[r2SCAN] Ba4H10Ru [Cmmm]: rigidity modulus = 19 GPa, elastic modulus = 48 GPa
[r2SCAN+rVV10] BrCl2Ge [P4/mmm]: rigidity modulus = 24 GPa, elastic modulus = 60 GPa